DFT results

β-bismuth trifluoride, neutral V_{Bi} by r2SCAN+rVV10 → vacancy-induced change in total magnetic moment 1 Bohr magnetons
PdSeS (space group P212121) by r2SCAN+rVV10 → density ρ 5.85 g cm⁻³, formation energy with respect to competing phases 14 meV per atom, E_coh 3.71 eV per atom
Bi4MoSi5O18 (space group Pm) by HSE06 (remark: the magnetic order is undecided) → largest local moment 0.94 Bohr magnetons, μ_0M 0.00 T, energetic preference for ferromagnetism over the lowest-lying alternative ordering -1 meV per magnetic atom
MgTi3Co4 (11-20) (space group R-3m) by r2SCAN (remark: on (11−20), with the saddle 0.35 eV below the gas) → kinetic barrier to dissociative adsorption of NH3 gas with the r2SCAN meta-GGA 0.00 eV
Ti3GeO8 (space group C222) by r2SCAN → high-frequency dielectric constant ε_∞ (r2SCAN) 5.42
CuIn2S3I (20-1) (space group Cm) by r2SCAN (remark: may be polar) → surface formation energy 0.38 J m-2
Ti12SnSb3 (011) (space group Pmmm) by r2SCAN → surface formation energy 1.57 J m-2
NiAs-type vanadium phosphide by optB86b-vdW → total magnetic moment per atom 0.00 Bohr magnetons per atom
Sr3FeTiO7 (space group I4mm), neutral V_{O}, O-rich limit by r2SCAN+U → defect formation enthalpy ΔH_f 1.22 eV
Mg4HfTa7N12 (space group P-31m) by r2SCAN → total magnetic moment per atom 0.00 Bohr magnetons per atom
La2SbBr2 (space group R-3m) by r2SCAN+rVV10 → rigidity modulus 13 GPa, Young modulus 34 GPa
Ac3Ag3Bi4 (space group I-43d) by r2SCAN → E_f -0.77 eV per atom
Ru2Si (space group Pnma) by HSE06 → theoretical electronic band gap 0.00 eV
Ca3CuAg2 (space group Pnma) by r2SCAN+rVV10 → density ρ 4.31 g cm⁻³, formation energy with respect to competing phases 22 meV per atom, E_coh 3.05 eV per atom, N(E_F) 0.38 per eV per atom
orthorhombic gadolinium nickelate (010), slab: large by RPBE → chlorine adsorption energy calculated with the RPBE functional -1.04 eV
Nb2Se2S (space group P21/m) by r2SCAN → area-weighted mean surface energy from the Wulff construction 0.36 J m-2, proportion of the equilibrium particle surface occupied by the dominant facet type 64 %, Wulff shape flatness 3.51, particle elongation (Gibbs–Wulff construction) 1.03, equilibrium crystal shape (ECS) sphericity Ψ 0.68, E_f of a 5 nm nanoparticle -1.023 eV per atom
BaCu2SnSe4 (copper barium tin selenide) (space group Ama2) by r2SCAN → total magnetic moment per atom 0.00 Bohr magnetons per atom
Rh2Ga5 (space group C2/c) by r2SCAN → density ρ 8.28 g cm⁻³, formation energy with respect to competing phases 11 meV per atom, E_coh 4.06 eV per atom, N(E_F) 0.21 per eV per atom
Ca3Fe2Si4O14 (space group P21/c) by r2SCAN+U → bulk modulus 97 GPa
BaMg2O3 (space group Cmc21) by HSE06 → theoretical lowest direct bandgap 5.18 eV, theoretical band gap with SOC 5.06 eV
KLa12Ag3Ge4S28 (10-12) (space group P3) by r2SCAN (remark: perhaps lowered by a distortion) → surface formation energy 0.66 J m-2
CuCdAlS3 (space group Cm) by r2SCAN → bulk modulus 76 GPa
In2Si2O7 (indium disilicate) (space group C2/m), Fe_{i} by the study of a defect (r2SCAN, against HSE06's band edges) → defect formation enthalpy at mid-gap E_F under the growth conditions most favourable to the defect 0.60 eV, midgap interstitial formation energy E_form relative to the elemental phase 0.60 eV
ZrNbGa (001) (space group I4/mmm) by r2SCAN → surface formation energy 1.62 J m-2
Cu2MgIn2S5 (space group C2221) by r2SCAN → density ρ 4.20 g cm⁻³, formation energy with respect to competing phases 12 meV per atom, E_coh 3.73 eV per atom
CaNi2Al (space group Pmma) by r2SCAN → bulk modulus 70 GPa
Mg5CdS6 (space group C2/m) by DD-RSH-CAM with spin-orbit coupling → theoretical DD-RSH-CAM minimum direct gap minus fundamental gap 0.01 eV
hexagonal FeInO3 (10-10) by r2SCAN+U → surface formation energy 1.17 J m-2
LiMgPdGa (100) (space group F-43m) by r2SCAN+rVV10 → surface formation energy 1.31 J m-2
Zr3Te2 (space group I4/mmm) by rev-vdW-DF2 → E_f -0.74 eV per atom
Li4MgHg (11-20) (space group P-3m1) by r2SCAN → surface formation energy 0.67 J m-2
BaSrO2 (space group R-3m) by r2SCAN0 → theoretical lowest direct bandgap 4.98 eV, density ρ 5.64 g cm⁻³, formation energy with respect to competing phases 24 meV per atom